Simulation summary

rev-vdW-DF2//r2SCAN+rVV10 run on I-covered Cu(111) at a coverage of 4.6 I atoms/nm², starting from the clean surface, removal of one surface atom as CuI(g), A = 0.66 nm² per surface cell (remark: not checked against measurements; an upper bound) finished: E_removal (easiest site found, any ligands from the surface) = 4.12 eV
rev-vdW-DF2 run on the reaction HI* → H* + I* on Ni/Si-terminated NiSi(010) (axes b < a < c) (remark: this method missed its lab check; no saddle was found on the path) finished: Ea along the proposed path (from the adsorbed reactant) = 0.05 eV, top of the proposed energy profile, with the gas-phase reactant as the zero of energy = -0.38 eV
r2SCAN+rVV10 run on Ca/Zr co-doped rocksalt GaN with 8.33% Ca and 8.33% Zr on the cation sites, no applied stress, one SQS realization with cell contents Ga₄₀Ca₄Zr₄N₄₈ finished: effective number of nearest neighbors of N = 4.4, average bond length lav of N = 2.065 angstrom
LAK on r2SCAN geometries run on amorphous ternary oxide containing indium and gallium in a mole ratio of 1 to 5, H atom (neighbours Ga at 2.18 Å (which has 4 O); nearest O at 2.46 and 2.51 Å) with the most spin in its sphere at interstitial H (charge 0; as H on metal; nearest metals Ga at 2.2 Å, Ga at 2.9 Å, In at 3.1 Å, Ga at 3.3 Å and Ga at 3.3 Å) (remark: a learned potential made the glass; the structure isn't a minimum in HSE06; this form is never the stable one in HSE06) finished: site-projected s spin magnetisation (PAW sphere) = 0.350 electrons
PBEsol + Landauer transport run on RuAl (CsCl structure) Σ3 (112)[11̄0] STGB containing S substituted for Ru, solute coverage of 4.59 nm⁻² (remark: the same calculation in r2SCAN missed its lab check on pure metals' clean boundaries; the solute changed the boundary's structure; may not be converged) finished: impurity-induced excess boundary resistance (resistance × area) = 1.27 fΩ m², RA product = 1.90 fΩ m², mean probability of electron backscattering at the interface = 72.2 %, Landauer conductance per unit cross-sectional area = 0.3806 ×10¹⁵ S/m²
optB86b-vdW on r2SCAN geometries run on CoSi₂ (Fm3̄m), Au diffusion via vacancies, at a Si lattice site with a paired Si vacancy, rich limits bounded by the pure elements or by spontaneously forming vacancies, no competing compounds included (remark: the same calculation in r2SCAN missed its lab check; diffusion in real samples may be far faster) finished: Co-rich activation energy for diffusion via equilibrium vacancies = 1.98 eV, Si-rich activation energy for diffusion via equilibrium vacancies = 2.65 eV
BEEF-vdW on rescaled rev-vdW-DF2 geometries run on single substitutional Pd impurity in the surface plane of Ir(111) (remark: the same calculation in rev-vdW-DF2 missed its lab check on pure metals) finished: Pd-for-Ir substitution energy vs. solid palladium and iridium = -0.16 eV, solute segregation energy (zero at the corresponding site 4.4 Å deep, negative where this site is more stable) = -0.63 eV
r2SCAN ΔSCF on r2SCAN+rVV10 geometries run on Si(100)-(2×1) with the dangling bond of every dimer atom saturated by one H, C atom (in C3H7Cl2Si; bonded to 2 H, C and Si) of the adsorbed product of the step Si-H* + Si(nPr)Cl3 → Si-Si(nPr)Cl2* + HCl, surface coverage 0.85 nm⁻² (remark: not checked against measurements; the product may have lower forms) finished: core-level C 1s binding-energy shift (relative to C bonded to 2 H, C and Si in gaseous Si(nPr)Cl3) = -1.61 eV, initial-state part of the C 1s shift (relative to C bonded to 2 H, C and Si in gaseous Si(nPr)Cl3) = -0.18 eV, final-state (screening) part of the C 1s shift (relative to C bonded to 2 H, C and Si in gaseous Si(nPr)Cl3) = -1.43 eV
r2SCAN run on amorphous InGaZnO₄, O atom (bonded to 1 In, 1 Ga and 1 Zn; to 1 In and 2 Ga without the defect; 3.98 Å from the defect) at an O vacancy (charge +2; the missing O was bonded to 1 Ga and 2 Zn; nearest metals Zn at 2.2 Å, Ga at 2.5 Å, Zn at 2.8 Å, Ga at 3.1 Å and Ga at 3.5 Å) (remark: not checked against measurements; a learned potential made the glass; without the cell's charged background, about 0.2 eV higher per unit of positive charge; with the core hole its sign may differ) finished: O 1s binding energy shift in the initial-state approximation, relative to the O mean in the pristine film = -0.16 eV, O 1s BE shift (initial state only, same atom, defective minus pristine) = 0.00 eV
HSE06 run on HfSiO4 (I41/amd), interstitial H, in its lowest form at each charge (remark: not checked against measurements) finished: formation enthalpy change ΔHf of the defect (q = +1, EF = E_VBM) at -1.5% hydrostatic volumetric strain = 41 meV, formation enthalpy change ΔHf of the defect (q = +1, EF = E_VBM) at +1.5% hydrostatic volumetric strain = -40 meV, change in defect formation energy at -2% biaxial strain in the (001) plane for charge state +1, with the Fermi level at the VBM = 76 meV, change in defect formation energy at +2% biaxial strain in the (001) plane for charge state +1, with the Fermi level at the VBM = -62 meV, ΔE_form (-1% strain, uniaxial stress ∥ [100], q = +1, EF at VBM, most stable orientation) = -15 meV, ΔE_form (+1% strain, uniaxial stress ∥ [100], q = +1, EF at VBM, most stable orientation) = -51 meV
PBE0-D3(BJ) run on gaseous Zn(iPr-amd)(C2H5), iPr-amd: N,N'-diisopropylacetamidinate finished: molecular dipole = 2.68 D, orbital energy of the HOMO, ε_HOMO = -5.72 eV, calculated frontier orbital energy gap = 5.41 eV, zero-point vibration energy = 809.0 kJ/mol, standard molar entropy S°_m(298 K) = 576 J/(mol K)
RPBE run on Cl at the (10-13)[1-210] symmetric tilt grain boundary in hcp Ru, one solute atom per 0.67 nm² (remark: the same calculation in r2SCAN missed its lab check) finished: min E_seg vs. substitutional solute in bulk Ru (E_seg < 0: segregation favored) = -1.25 eV
scalar-relativistic CCSD(T) run on P–Mn pair (neutral atoms, isolated), lowest-lying state found, measured from the free-atom dissociation limit (remark: not checked against measurements) finished: interaction energy ΔE_int at 0.2 Å = 7228.3 eV, interaction energy ΔE_int at 0.25 Å = 4630.5 eV, interaction energy ΔE_int at 0.3 Å = 3037.7 eV, interaction energy ΔE_int at 0.35 Å = 2056.9 eV, interaction energy ΔE_int at 0.4 Å = 1445.6 eV, interaction energy ΔE_int at 0.45 Å = 1046.9 eV
HISS run on trivalent Si center back-bonded to two N atoms and one O atom near the Si(001)/Si₄O₅N₂ interface, distance from interface 1 into the amorphous Si₄O₅N₂: 1.9 Å (remark: one site in one model; the same calculation in HSE06 missed its lab check) finished: +1/0 trap level above the silicon valence band edge = 1.29 eV
HSE06 run on SiO₂ on Si₀.₅Ge₀.₅(001) pseudomorphic to Si, Si dangling bond (backed by two Si and one Ge, a centre of the Pb family) near the interface, 0.9 Å into the Si0.5Ge0.5 from interface 1, total charge +1, reaction: Si-H + H on an anion → bare Si + H2 (remark: one path at one site in one model; the reactants have a lower arrangement; this method missed its lab check) finished: forward energy barrier = 0.63 eV, reaction energy, ΔE = 0.43 eV
PBE0-D3(BJ)/SMD//B3LYP-D4 with 12 explicit outer waters run on formation of [MoCl₃(OH)(H₂O)₂] and H₂O from [MoOCl₂(H₂O)₃], Cl⁻ and H⁺ in aqueous solution (remark: not checked against measurements, and ωB97M-V/SMD's mean absolute error on binding constants is 1.8 log units) finished: decadic logarithm of Keq at 25 °C = 0.3
RPBE-D3//r2SCAN+rVV10 run on CO adsorbed at the a-SiO₂ surface with an F density of 4.1 per nm², molecular adsorbate, areal density 0.69 nm⁻² (remark: not checked against measurements; one small patch, and a learned potential made the glass; the surface is metastable, as it has a lower form) finished: adsorption energy, defined as E(adsorbate/surface) − E(surface) − E(free adsorbate) = -0.18 eV
LAK on r2SCAN geometries run on a-InGaZnO (In:Ga:Zn = 4:2:3), In atom (bonded to 6 O; 3.48 Å from the defect) at interstitial H (charge -1; as a hydroxyl; nearest metals Zn at 2.6 Å, In at 2.6 Å, In at 2.7 Å, Ga at 2.8 Å and Ga at 3.1 Å) (remark: such values missed their lab check, which had only other elements; a learned potential made the glass; it may ionize in a larger cell; metals trap two of the electrons, and in HSE06 such forms are almost never as stable as charge +1) finished: ¹¹⁵In NQCC (C_Q) = -282 MHz
ωB97M-V//r2SCAN+rVV10 run on chlorinated monoclinic HfO₂(1̄11) surface at a Cl coverage of 9.2 nm⁻², ligand transfer Cl* + BBr3 → Br* + BClBr2, which hands Br to a top Hf atom (originally bonded to 4 O and 3 Cl), A = 1.31 nm² per surface cell (remark: r2SCAN+rVV10 missed its lab check on barriers; a lower path may exist; includes the strain of a crowded layer) finished: barrier height measured from the adsorbed state = 1.66 eV, transition-state energy relative to the separated reactants = 1.20 eV, maximum energy climb along the path through desorption, from any state to a later one = 1.66 eV
r2SCAN+rVV10 run on Si(001) 2×1 surface with the first layer replaced by Ge, without co-adsorbates, reaction AsHC(CH3)3* → AsH* + H* + CH2C(CH3)2(g) (β-hydride elimination; the group's β H atom goes to a surface Ge atom that is three or more bonds from its site) at the two atoms of one dimer (Ge-AsHC(CH3)3 and Ge-H), lateral cell area of 2.36 nm² finished: zero-point vibrational energy (ZPVE) correction to the reaction energy for forming the separated products = -0.17 eV
ωB97M-V/SMD//B3LYP-D4 with 12 explicit outer waters run on [Ti(OH)₄(H₂O)₂](aq) + C₅H₈O₂ ⇌ [Ti(C₅H₇O₂)(OH)₃(H₂O)](aq) + 2 H₂O, ligand, in any protonation state: acetylacetonate (remark: not checked against measurements, and ωB97M-V/SMD's mean absolute error on binding constants is 1.8 log units) finished: decadic logarithm of Keq at 25 °C = 7.8, ΔG°_rxn(25 °C) = -44.7 kJ/mol
r2SCAN+rVV10//rev-vdW-DF2 run on the reaction Rh(cyclo[CCHCHCHCH])(CO)2* → Rh(CO)2* + cyclo[CCHCHCHCH]* on Al/Rh-terminated RhAl(110) (remark: the same calculation in rev-vdW-DF2 missed its lab check; the barrier may be too low, as DFT didn't follow the whole path) finished: activation barrier relative to the adsorbed reactant = 1.45 eV
r2SCAN run on added indium atom in amorphous SiO₂ of normal density made by bond switching, charge state +1, averaged over cells (remark: not checked against measurements; the glass is a bond-switching model) finished: effective migration barrier over 10 Å, measured from the lowest site = 1.04 eV
r2SCAN on r2SCAN+rVV10 geometries run on La in place of Hf paired with a vacancy of O at the head-to-tail 90° domain wall on (011) in polar orthorhombic (Pca21) HfO2, a twin that exchanges b and c, by the operation (a,c,b), charge +1, defect at (0, 0, 0) and (0.25, -0.25, -0.25) of the non-polar parent's cell, 3-fold O site, one defect per 74 Å² of wall (remark: not checked against measurements; the periodic cell distorts the wall's potential step; uncorrected for its images' field, which can attract the wall) finished: absolute energy difference between the two domains = 0.001 eV